At the vdW-DF level, MoO6TiZr (#1) shows a theoretical VBM–CBM gap of 0.00 eV. According to r2SCAN meta-GGA, Pb-site Ga (Ga_{Pb}) in Br3CsPb (#167) (substitution level 1/6) (remark: doubtful: the moment doesn't fit the electron count, so bands are partly filled on this k-mesh) has a net spin magnetic moment per cell of 0.778 Bohr magnetons and a largest atomic spin magnetic moment of 0.259 Bohr magnetons. According to r²SCAN+rVV10, a neutral Br vacancy in KSrBr3 (R-3) (30-atom cell) has a net spin magnetic moment per cell of 1 Bohr magnetons and a largest atomic spin magnetic moment of 0.056 Bohr magnetons. At the DFT-LDA level, Al-site Ta (Ta_{Al}) (site 2 of 2) in D022 Al3Nb (substitution level 1/27) shows a density of states within about 0.4 eV of the Fermi energy of 0.295 states/eV per atom. At the DFT (PBEsol) level, Fe2NiPt (#166) shows a bulk elastic modulus of 220 GPa. At the r²SCAN+rVV10 level, I-site S (S_{I}) in CaI6Mn2 (#162) (substitution level 1/18) shows a unit-cell parameter a of 7.261 Å, a cell length c of 6.936 Å, a mean dopant–neighbour distance over the 3 closest atoms of 2.499 Å and a relative change in volume per atom of -2.074 %. According to optB86b-vdW, AsCoHf (#62) has a density of states within about 0.4 eV of the Fermi energy of 0.446 states/eV per atom. At the DFT (PBEsol) level, C-site O (O_{C}) in C2RuU2 (#139) (substitution level 1/10) shows a unit-cell parameter a of 3.400 Å, a cell length c of 12.31 Å, a mean dopant–neighbour distance over the 6 closest atoms of 2.369 Å and a relative change in volume per atom of 0.131 %.